Computed values

Ag2InBSe4 (space group I-4) by DFT-r2SCAN => E_f -0.33 eV/atom
Cl3 I1 N1 V1 (space group P-1) by PET-MAD-S 1.6+D3(BJ) (machine-learned potential) (remark: without LO-TO splitting) => highest phonon wavenumber at q = 0 (without LO–TO splitting) 1067 cm⁻¹
Pt2RhAuZn2 (space group I4/mmm) by DFT-PBEsol => atomic volume 14.4 Å³ per atom
NaLa2RuO6 (space group C2/m) by DFT-r2SCAN (remark: not the ground state; without LO-TO splitting) => highest phonon wavenumber at q = 0 (without LO–TO splitting) 701 cm⁻¹
Ag2 H1 P1 S4 (space group P1) by DFT (LDA) (remark: doubtful: it includes the strain energy of another functional's geometry) => E_f -0.26 eV/atom
P1 Se1 Ta1 (space group Immm) by BEEF-vdW => E_f -0.61 eV/atom
Pb3ZnSeTe3 (space group Cm) by DFT-HSE06 => E_f -0.47 eV/atom
Ba2AlIn3O8 (space group P3) by MACE-MPA-0 (machine-learned potential) => maximum zone-centre phonon frequency ω_max of the modelled cell 865.7 cm⁻¹